First-principles data

1. HfNiGa₂ (Cmcm): r²SCAN density of states at the Fermi level 0.45 per eV per atom
2. SrAuScS₃ (P2₁/m): r²SCAN electric field gradient Vzz at Sr -3.62 ×10²¹ V/m², asymmetry parameter η of the Sr EFG tensor 0.34, Sr quadrupolar coupling constant CQ (absolute value) 26.7 MHz, highest pure quadrupole resonance frequency of strontium 4.41 MHz, electric field gradient Vzz at Sc -1.26 ×10²¹ V/m², asymmetry parameter η of the Sc EFG tensor 0.91
3. YScCuAl (F-43m): r²SCAN shortest Sc–Cu bond length 2.99 Å, shortest Y–Al bond length 2.99 Å, shortest Y–Cu bond length 2.99 Å
4. Hf₂V₂GeSi (P4mm): r²SCAN unscreened plasma frequency 3.76 eV, root-mean-square Fermi velocity 4.90 ×10⁵ m/s, bulk resistivity × electron mean free path 17.4 ×10⁻¹⁶ Ω m², lowest Drude plasma frequency 2.78 eV, largest principal plasma frequency 4.17 eV, product of resistivity and electron mean free path along the most favourable axis 14.4 ×10⁻¹⁶ Ω m²
5. Ba₂IClF₂ (P4mm): r2SCAN+rVV10 ΔE(VB1–VB2) 0.00 eV
6. C40 TaGe₂ (P6₄22): r²SCAN intensity reflection coefficient at 450 nm 56 %, intensity reflection coefficient at 550 nm 58 %, intensity reflection coefficient at 633 nm 55 %, intensity reflection coefficient at 650 nm 53 %
7. Cs₃AcV₂S₈ (P-3m1): r2SCAN+rVV10 shifted to the HSE06 gap computed absorption edge offset above Eg 0.07 eV, direct absorption edge (α = 10 μm⁻¹) 2.59 eV, absorption coefficient at 589 nm from direct transitions 0.00 per μm, limiting efficiency of a 0.5-micrometre-thick solar cell based on the direct absorption spectrum 15.0 %
8. defect wurtzite C₂HN₃: r²SCAN n-type DOS effective mass 0.61 m0, 300 K effective density of conduction-band states NC 1.2e+19 cm^-3, energy separation between the two lowest conduction bands 1.75 eV, valence-band hole effective mass 1.4 m0, hole DOS mass mdh 2.4 m0, effective density of states in the valence band at 300 K 9.2e+19 cm^-3
9. K6PdF12 (R-3): HSE06 magnitude of the largest F magnetic moment within atomic spheres 0.34 μB
10. VCo₅Al₄ (P4/mmm): r²SCAN (remark: metallic, and in good metals electrons carry most of the heat) Pugh's ratio B/G 1.66, speed of sound (longitudinal) 7.11 km/s, transverse speed of sound 4.10 km/s, vm 4.56 km/s, Debye temperature 600 K, minimum lattice contribution to the thermal conductivity 1.7 W/(m·K)
11. Rb2Eu(CO3)2 (R-3m): r²SCAN E_VBM − E_VBM(opposite spin) 3.97 eV, energy separation between the spin-up and spin-down conduction band minima 0.22 eV
12. Rb2Cd5As4 (Cmcm): r2SCAN+rVV10 Rb 4p PDOS per atom integrated over occupied states 6.0, mean energy of the filled rubidium 4p states measured from the valence band edge -12.00 eV, Cd 4d PDOS per atom integrated over occupied states 10, mean energy of the filled cadmium 4d states measured from the valence band edge -8.84 eV, As 4s PDOS per atom integrated over occupied states 1.8, mean energy of the filled arsenic 4s states measured from the valence band edge -10.50 eV
13. LiLa3SiS7 (P63): r2SCAN shifted to the HSE06 gap direct absorption edge (α = 1 μm⁻¹) 3.36 eV, computed absorption edge offset above Eg 0.57 eV, direct absorption edge (α = 10 μm⁻¹) 3.72 eV, absorption coefficient at 589 nm from direct transitions 0.00 per μm, limiting efficiency of a 0.5-micrometre-thick solar cell based on the direct absorption spectrum 2.6 %
14. LaNbAsO (P4/nmm): r²SCAN La 5d PDOS per atom integrated over occupied states 1.4, centroid of the occupied La 5d PDOS (EF = 0) -3.78 eV, La 4f PDOS per atom integrated over occupied states 0.2, centroid of the occupied La 4f PDOS (EF = 0) -2.95 eV, Nb 4d PDOS per atom integrated over occupied states 4.2, centroid of the occupied Nb 4d PDOS (EF = 0) -1.87 eV
15. Ti₃FeAl₃Ge₂ (P-62m): r²SCAN Ge quadrupolar coupling constant CQ (absolute value) 12.3 MHz, highest pure quadrupole resonance frequency of germanium 2.06 MHz
16. La₅PtSb₂ (Pbam): r2SCAN+rVV10 L* (CIELAB colour) 70, a* value 3, yellowness (b*) 6, C* 7
17. Sc₄GePTe₂ (P2/m): r²SCAN P 3p PDOS per atom integrated over occupied states 4.1, centroid of the occupied P 3p PDOS (EF = 0) -3.39 eV, Te 5s PDOS per atom integrated over occupied states 1.7, centroid of the occupied Te 5s PDOS (EF = 0) -12.23 eV, Te 5p PDOS per atom integrated over occupied states 4.7, centroid of the occupied Te 5p PDOS (EF = 0) -3.84 eV
18. MgMnRh₂C (P4/mmm): r²SCAN shortest Mn–C bond length 1.98 Å, shortest Rh–C bond length 2.03 Å, shortest Mg–Rh bond length 2.83 Å
19. BaAg₂SbSe₄ (I222): r2SCAN+rVV10 electric field gradient Vzz at Sb -0.76 ×10²¹ V/m², asymmetry parameter η of the Sb EFG tensor 0.44, Sb quadrupolar coupling constant CQ (absolute value) 9.94 MHz, highest pure quadrupole resonance frequency of antimony 2.88 MHz, electric field gradient Vzz at Se 26.5 ×10²¹ V/m², asymmetry parameter η of the Se EFG tensor 0.83
20. CaTeO₄ (P2₁/c): r2SCAN with spin–orbit coupling SOC-induced valence-band spin splitting 0.00 meV, coefficient α of the SOC-induced valence-band spin splitting 0.00 eV Å, conduction band spin-splitting energy 0.00 meV, spin-splitting strength α in the conduction band 0.00 eV Å
21. bixbyite Al₂O₃ (Ia-3): r²SCAN mean Bader atomic volume of aluminum 3.3 Å3, mean Bader atomic volume of oxygen 12.4 Å3
22. Sc₇Sn₃C₂ (Cmmm): r²SCAN intensity reflection coefficient at 450 nm 45 %, intensity reflection coefficient at 550 nm 47 %, intensity reflection coefficient at 633 nm 47 %, intensity reflection coefficient at 650 nm 48 %
23. Hg2SnF8 (C2/m): r²SCAN V/N 14.4 Å³ per atom
24. Bi₂Hg₃S₂Cl₈ (C2/m): r2SCAN+rVV10 mean Bader atomic volume of bismuth 20.4 Å3, mean Bader atomic volume of mercury 23.1 Å3, mean Bader atomic volume of sulfur 25.1 Å3, mean Bader atomic volume of chlorine 29.3 Å3